First-principles data

Crystal, Symmetry, Case, Theory, Result
CuAgPdO₄, "Imma, #74", "under biaxial strain of +1% in the (001) plane, other dimensions fixed", DFT-PBEsol, density of states N(E) averaged over approximately E_F ± 0.4 eV 0.494 states/eV per atom; E_strained − E_unstrained 1.753 meV per atom; avg. in-plane stress (+ = tension) 2.803 GPa
Ti3Ni4Ge2Si2, Immm, -, WC, density of states N(E) averaged over approximately E_F ± 0.4 eV 0.564 states/eV per atom
RuKCs₂C₆N₆, "Fm3̄m, #225", -, DFT-PBEsol, density of states N(E) averaged over approximately E_F ± 0.4 eV 0.360 states/eV per atom; near-E_F spin polarization -44.50 %; highest spin moment of any atom 0.650 Bohr magnetons
C₁₂Br₈N₄S₂, "C2/m, #12", -, r2SCAN+D3(BJ), density of states N(E) averaged over approximately E_F ± 0.4 eV 0.244 states/eV per atom
Ga8Te3Se, Amm2, -, DFT-r2SCAN, density of states N(E) averaged over approximately E_F ± 0.4 eV 0.282 states/eV per atom
Ga₆ZrMg, "C2/m, #12", "chemically ordered, P4/mmm", DFT-r2SCAN, density of states N(E) averaged over approximately E_F ± 0.4 eV 0.368 states/eV per atom
W₃NbSe₇Te, "P3m1, #156", uniaxially strained by -3% along [11̄00], rVV10, density of states N(E) averaged over approximately E_F ± 0.4 eV 0.274 states/eV per atom; E_strained − E_unstrained 7.004 meV per atom; σ_uniaxial (tensile > 0) -3.317 GPa
TiP₄, "Cmmm, #65", -, r2SCAN+D3(BJ), density of states N(E) averaged over approximately E_F ± 0.4 eV 0.410 states/eV per atom; G_H 75.89 GPa; polycrystalline Young's modulus (Hill) 185.9 GPa; ν (Hill average) 0.225
Ta₄Sn₄TeSe₃, "I4mm, #107", "biaxial ε_∥ = +1%, (001) plane", r2SCAN+SOC, density of states N(E) averaged over approximately E_F ± 0.4 eV 0.394 states/eV per atom
PdPt₂Se₆, "P3̄1c, #163", -, optB88-vdW, density of states N(E) averaged over approximately E_F ± 0.4 eV 0.328 states/eV per atom
Sc₂YLa₃O₆, "C2/m, #12", "under uniaxial strain of +1% in the [001] direction, other dimensions fixed", DFT-PBEsol, density of states N(E) averaged over approximately E_F ± 0.4 eV 0.342 states/eV per atom; E_strained − E_unstrained 1.141 meV per atom; σ_uniaxial (tensile > 0) 2.068 GPa
Pd₉FeTi₂, "P4/mmm, #123", -, optPBE-vdW, density of states N(E) averaged over approximately E_F ± 0.4 eV 0.641 states/eV per atom; near-E_F spin polarization -28.52 %; highest spin moment of any atom 3.276 Bohr magnetons
Ru₂Co₇Y₃, "R3̄m, #166", -, DFT-HSE06, density of states N(E) averaged over approximately E_F ± 0.4 eV 0.366 states/eV per atom; near-E_F spin polarization -9.40 %; highest spin moment of any atom 2.169 Bohr magnetons
SnPdTi₆, "R3̄, #148", -, DFT-PBEsol, density of states N(E) averaged over approximately E_F ± 0.4 eV 1.214 states/eV per atom
PtSnVSe₆, "Cm, #8", (010)-layered antiferromagnetic order, r2SCAN+D3(BJ), density of states N(E) averaged over approximately E_F ± 0.4 eV 0.432 states/eV per atom; highest spin moment of any atom 1.617 Bohr magnetons
Pt₂ZrVS₈, "P3m1, #156", under 0.5 GPa, r2SCAN+D3(BJ), density of states N(E) averaged over approximately E_F ± 0.4 eV 0.269 states/eV per atom; near-E_F spin polarization 68.09 %; highest spin moment of any atom 1.398 Bohr magnetons
Co₉WTa₂, "R3m, #160", "under biaxial strain of +1.5% in the (101̄0) plane, other dimensions fixed", DFT-r2SCAN, density of states N(E) averaged over approximately E_F ± 0.4 eV 0.863 states/eV per atom; E_strained − E_unstrained 10.15 meV per atom; avg. in-plane stress (+ = tension) 9.301 GPa
Cu₄Y₂As₅, "I4/mmm, #139", "under uniaxial strain of +1.6% in the [110] direction, other dimensions fixed", HISS, density of states N(E) averaged over approximately E_F ± 0.4 eV 0.236 states/eV per atom
In3Ga3NSb5, Pmm2, -, DFT-HSE06, density of states N(E) averaged over approximately E_F ± 0.4 eV 0.363 states/eV per atom
BaLuP2O8, P-3m1, at 8 GPa, TM, density of states N(E) averaged over approximately E_F ± 0.4 eV 0.735 states/eV per atom
GaAlNp, "P6/mmm, #191", "P6/mmm configuration, 20% heteroatomic pairs", DFT-PBEsol, density of states N(E) averaged over approximately E_F ± 0.4 eV 1.593 states/eV per atom; near-E_F spin polarization 38.53 %; highest spin moment of any atom 3.295 Bohr magnetons
RhRu₅, "C2/m, #12", -, mBEEF, density of states N(E) averaged over approximately E_F ± 0.4 eV 0.852 states/eV per atom
NiMnCo₂Fe₆, "P4mm, #99", "P4mm configuration, 0% heteroatomic pairs", DFT-PBEsol, density of states N(E) averaged over approximately E_F ± 0.4 eV 1.074 states/eV per atom; near-E_F spin polarization -17.73 %; highest spin moment of any atom 2.762 Bohr magnetons
HgAg₃Ti₄Zr₄, "I4mm, #107", -, rVV10, density of states N(E) averaged over approximately E_F ± 0.4 eV 0.967 states/eV per atom